a 2-atom Ag cluster on monolayer MoSe2 (lowest heaped or upright form) was studied in r²SCAN+rVV10, where its shortest Ag-Ag distance within the cluster equals 2.54 Å, its shortest distance to a surface Se atom equals 2.63 Å, its net Bader charge on the cluster equals 0.05 e, its net Hirshfeld spin moment on the cluster equals 0.0 μB and its adhesion energy against the free cluster frozen in this shape (positive if bound) equals 0.84 eV.